When Y₂NBr₃ (space group C2/m, No. 12) is calculated with PET-OMAD-S (machine-learned potential), the K0 is 17 GPa.
We ran GGA-PBEsol on Y₆SnSiC₂ (space group Fm3̄m, No. 225) and found that its K0 is 90 GPa.
We ran GGA-PBEsol on CsRbSiH6 (space group F-43m) and found that its K0 is 19 GPa.
We ran SevenNet-l3i5 (machine-learned potential) on CsRbK2Zn2O4 (space group Amm2) and found that its K0 is 23 GPa.
We ran MACE-MPA-0 (machine-learned potential) on the niobium vanadium silicide NbVSi (space group P4/nmm, No. 129) and found that its K0 is 147 GPa.
When Ca4TeSe3 (space group R-3m) is calculated with PET-MAD-S 1.6+D3(BJ) (machine-learned potential), the K0 is 49 GPa.
We ran GGA-PBEsol on CsKGe₂F₆ (space group Pm, No. 6) and found that its K0 is 14 GPa.
We ran HSE on Ni₂AuIn intermetallic (space group P4/mmm, No. 123) and found that its K0 is 157 GPa.